Q: What does r2SCAN+rVV10 give for a two-dimensional structure of ordered MoS0.25Se1.75 (Cm) (2L)?
A: The average electron effective mass is 0.55 mₑ.

Task: estimate the r²SCAN result for CdInGaSe4 (I-4).
Answer: average electron effective mass 0.15 mₑ

Task: estimate the PBEsol result for KCuS2 (Cmcm).
Answer: average electron effective mass 0.64 mₑ

Task: estimate the r2SCAN+D3(BJ) result for a two-dimensional structure of AlSe (C2/m) (4L).
Answer: average electron effective mass 0.39 mₑ

Task: estimate the PBEsol result for ordered GaP0.8As0.2 (Cm) (remark: doubtful).
Answer: average electron effective mass 0.32 mₑ

Task: estimate the rev-vdW-DF2 result for NbSeSBr2 (Cm) (remark: doubtful).
Answer: average electron effective mass 1.44 mₑ

Q: What does PBE+D3(BJ) give for alpha-PtO2 (P-3m1)?
A: The average electron effective mass is 0.93 mₑ.

Task: estimate the LDA result for Hf3SeS5 (P31m).
Answer: average electron effective mass 0.50 mₑ